Calculated properties

r²SCAN gives Ta₃MoGa₂C₂ (space group P3m1) an imaginary part of the dielectric constant due to interband transitions at 3 eV of 18 and an imaginary part of the dielectric constant due to interband transitions at 5 eV of 8.8.
r²SCAN gives Zr₂Zn₂Al (space group P4/mbm) an imaginary part of the dielectric constant due to interband transitions at 3 eV of 12 and an imaginary part of the dielectric constant due to interband transitions at 5 eV of 10.
r²SCAN predicts that Ba₄Pt₃Ge (space group Pmm2) has an imaginary part of the dielectric constant due to interband transitions at 0.5 eV of 15, an imaginary part of the dielectric constant due to interband transitions at 0.75 eV of 17, an imaginary part of the dielectric constant due to interband transitions at 1 eV of 15, an imaginary part of the dielectric constant due to interband transitions at 1.25 eV of 13, an imaginary part of the dielectric constant due to interband transitions at 1.5 eV of 13 and an imaginary part of the dielectric constant due to interband transitions at 2 eV of 11.
r²SCAN gives Pd₃Pt₂Bi₂ (space group C2/m) an imaginary part of the dielectric constant due to interband transitions at 3 eV of 14 and an imaginary part of the dielectric constant due to interband transitions at 5 eV of 7.7.
r²SCAN predicts that Ba2Pd (space group Pnma) has an imaginary part of the dielectric constant due to interband transitions at 3 eV of 10 and an imaginary part of the dielectric constant due to interband transitions at 5 eV of 3.6.
r²SCAN gives ErRh₂Si₂ (space group I4/mmm) an imaginary part of the dielectric constant due to interband transitions at 0.5 eV of 42, an imaginary part of the dielectric constant due to interband transitions at 0.75 eV of 37, an imaginary part of the dielectric constant due to interband transitions at 1 eV of 37, an imaginary part of the dielectric constant due to interband transitions at 1.25 eV of 25, an imaginary part of the dielectric constant due to interband transitions at 1.5 eV of 21 and an imaginary part of the dielectric constant due to interband transitions at 2 eV of 17.
r²SCAN+rVV10 gives La₄Bi₂PTe (space group P2/m) an imaginary part of the dielectric constant due to interband transitions at 0.5 eV of 2.5, an imaginary part of the dielectric constant due to interband transitions at 0.75 eV of 0.91, an imaginary part of the dielectric constant due to interband transitions at 1 eV of 1.6, an imaginary part of the dielectric constant due to interband transitions at 1.25 eV of 4.3, an imaginary part of the dielectric constant due to interband transitions at 1.5 eV of 7.0 and an imaginary part of the dielectric constant due to interband transitions at 2 eV of 7.1.
r²SCAN predicts that MgZrZnAl (space group Pmmm) has an imaginary part of the dielectric constant due to interband transitions at 0.5 eV of 26, an imaginary part of the dielectric constant due to interband transitions at 0.75 eV of 26, an imaginary part of the dielectric constant due to interband transitions at 1 eV of 21, an imaginary part of the dielectric constant due to interband transitions at 1.25 eV of 17, an imaginary part of the dielectric constant due to interband transitions at 1.5 eV of 17 and an imaginary part of the dielectric constant due to interband transitions at 2 eV of 16.